Compound; Symmetry; Theory; Result
monoclinic Rb5Pd2Cl9; C2/m, No. 12; r²SCAN+rVV10; total magnetic moment per atom 0.00 μB per atom
orthorhombic NaTiCl4; Fmmm, No. 69; DFT (r2SCAN); V/N 26.1 Å³/atom